## the gas-phase dissociation Ir(acac)(CO) → Ir(acac) + CO, acac: acetylacetonato
B2GP-PLYP-D3(BJ)//ωB97X-D3(BJ) results
remark: not checked against measurements
bond dissociation energy at 0 K: 3.26 eV

## dissociation of In(SiCl3)Cl2 into In(SiCl3)Cl and Cl in the gas phase
r²SCAN-D4//ωB97X-D3(BJ) results
remark: not checked against measurements
bond dissociation energy at 0 K: 3.74 eV

## dissociation of CF2ClI into CFClI and F in the gas phase
B2GP-PLYP-D3(BJ)//ωB97X-D3(BJ) results
remark: not checked against measurements
bond dissociation energy at 0 K: 4.69 eV

## the gas-phase dissociation Ge(OH)4 → Ge(OH)3 + OH
PBE0-D3(BJ)//ωB97X-D3(BJ) results
remark: not checked against measurements
bond dissociation energy at 0 K: 4.29 eV

## dissociation of Si(SiH3)Cl3 into Si(SiH3)Cl2 and Cl in the gas phase
CCSD(T)//ωB97X-D3(BJ) results
remark: not checked against measurements
bond dissociation energy at 0 K: 4.60 eV

## gas-phase dissociation CuCp(NMe3) → Cu(NMe3) + Cp
PBE0-D3(BJ)//ωB97X-D3(BJ) results
remark: not checked against measurements
bond dissociation energy at 0 K: 3.12 eV

## dissociation of SnF2(NH2)2 into SnF(NH2)2 and F in the gas phase
B2GP-PLYP-D3(BJ)//ωB97X-D3(BJ) results
remark: not checked against measurements
bond dissociation energy at 0 K: 4.83 eV

## the gas-phase dissociation Ti(C5Me5)(OMe)3 → Ti(OMe)3 + C5Me5
r²SCAN-D4//ωB97X-D3(BJ) results
remark: not checked against measurements
bond dissociation energy at 0 K: 2.96 eV

## the gas-phase dissociation In(MeCp)Me → InMe + MeCp
PBE0-D3(BJ)//ωB97X-D3(BJ) results
remark: not checked against measurements
bond dissociation energy at 0 K: 1.12 eV

## gas-phase dissociation imidazole → C3H3N2 (SMILES C1=CN=C[N]1) + H
B2GP-PLYP-D3(BJ)//ωB97X-D3(BJ) results
remark: not checked against measurements
bond dissociation energy at 0 K: 4.08 eV

## unimolecular gas-phase decomposition of GeH(OH)2 to GeH(OH) + OH
PBE0-D3(BJ)//ωB97X-D3(BJ) results
remark: not checked against measurements
bond dissociation energy at 0 K: 2.76 eV

## gas-phase dissociation SeH(SiMe3) → Se(SiMe3) + H
B2GP-PLYP-D3(BJ)//ωB97X-D3(BJ) results
remark: not checked against measurements
bond dissociation energy at 0 K: 3.19 eV